When Zn incorporated on the Ga sublattice (ZnGa) in wurtzite GaAs is calculated with a hydrogen-like model (on r²SCAN's band mass) (remark: a hydrogen-like estimate), the defect's acceptor level, above the valence-band top is 0.04 eV and the defect's deepest level, from the nearer band edge is 0.04 eV. When Zn incorporated on the Al sublattice (ZnAl) in AlIn<sub>3</sub>SeS<sub>5</sub> in P3<sub>1</sub> is calculated with r²SCAN, against HSE06's band edges, the defect's acceptor level, above the valence-band top is 0.98 eV and the defect's deepest level, from the nearer band edge is 0.98 eV. When Na incorporated on the Ca sublattice (NaCa) in SnCa<sub>3</sub>Se<sub>4</sub> in Cmmm is calculated with r²SCAN, against HSE06's band edges, the defect's acceptor level, above the valence-band top is 0.35 eV and the defect's deepest level, from the nearer band edge is 0.35 eV. We ran r²SCAN, against HSE06's band edges on P incorporated on the S sublattice (PS) in CuBS<sub>2</sub> in I-42d and found that its defect's acceptor level, above the valence-band top is 1.17 eV, its defect's deepest level, from the nearer band edge is 1.17 eV, its peak energy of the acceptor's emission is 1.51 eV and its defect's classical barrier to capture is 6.26 eV. We ran r²SCAN, against HSE06's band edges on Li on Mg's site in LiMg2AlTe4 in I-42m and found that its defect's acceptor level, above the valence-band top is 0.67 eV and its defect's deepest level, from the nearer band edge is 0.67 eV. We ran r²SCAN, against HSE06's band edges on N on O's site in GeTa2O6 in Cc and found that its defect's acceptor level, above the valence-band top is 1.16 eV and its depth of N's deepest level is 1.16 eV. We ran r²SCAN+rVV10, against HSE06's band edges on Al incorporated on the Si sublattice (AlSi) in SiSBr<sub>2</sub> in C2/c (remark: relaxed again to a volume 11% smaller than its try's) and found that its defect's acceptor level, above the valence-band top is 1.32 eV, its defect's deepest level, from the nearer band edge is 1.32 eV, its peak of the defect's emission is 2.12 eV and its defect's classical barrier to capture is 1.17 eV. When Si incorporated on the vanadium sublattice (Si<sub>V</sub>) in VAcO<sub>4</sub> in P2<sub>1</sub>/c is calculated with r²SCAN, against HSE06's band edges, the defect's acceptor level, above the valence-band top is 1.69 eV and the defect's deepest level, from the nearer band edge is 1.69 eV. When Ga on Ge's site in BaGeN2 in Cmce is calculated with r²SCAN, against HSE06's band edges, the defect's acceptor level, above the valence-band top is 0.56 eV and the defect's deepest level, from the nearer band edge is 0.56 eV. When Zn incorporated on the Ga sublattice (ZnGa) in chalcopyrite GaAgS<sub>2</sub> is calculated with a hydrogen-like model (on r²SCAN+rVV10's band mass) (remark: a hydrogen-like estimate), the defect's acceptor level, above the valence-band top is 0.11 eV and the defect's deepest level, from the nearer band edge is 0.11 eV. When a H interstitial defect (H<sub>i</sub>) in ZnScPO in R-3m is calculated with a hydrogen-like model (on r²SCAN's band mass) (remark: a hydrogen-like estimate), the defect's acceptor level, above the valence-band top is 0.01 eV and the defect's deepest level, from the nearer band edge is 0.01 eV. We ran r²SCAN, against HSE06's band edges on Mg incorporated on the Al sublattice (MgAl) in AlBiSiO<sub>5</sub> in P2<sub>1</sub>/c and found that its defect's acceptor level, above the valence-band top is 0.79 eV and its defect's deepest level, from the nearer band edge is 0.79 eV.